Computed values

1. monoclinic zirconium dioxide [#14], Sc_Zr-Hᵢ associate, charge +1, spin 1/2, about C1 symmetry, nucleus: Zr with 7 O at 2.02 to 2.29 Å, 2.18 Å from the atom with the most spin: PBEsol on HSE06 geometries (remark: a lower, rearranged state exists; the isotropic part is numerically unsure by about 3 MHz; the isotropic part lacks core polarization) isotropic ⁹¹Zr HFCC 7.38 MHz